Simulation summary

The reaction O-MoCl2(OH)2* + H2O → O-MoCl(OH)3* + HCl (co-reactant's ligand exchange; following O-H* + MoCl5 → O-MoCl4* + HCl and then O-MoCl4* + H2O → O-MoCl3(OH)* + HCl and then O-MoCl3(OH)* + H2O → O-MoCl2(OH)2* + HCl; the grafted Mo is bonded to one O of the surface) on α-cristobalite SiO2(101) with 4.9 single silanols per nm² (1.63 nm² cell) was studied in r2SCAN+rVV10, where its ΔE_ZPE of adsorption, prior to reaction equals 0.12 eV.

Within optB88-vdW//rev-vdW-DF2, CHCCHCHC_ads on ruthenium (101̄1) (remark: the same calculation in rev-vdW-DF2 missed its lab check) is found to have a reaction energy of formation from gaseous CH₄ and gaseous H₂ of 3.99 eV.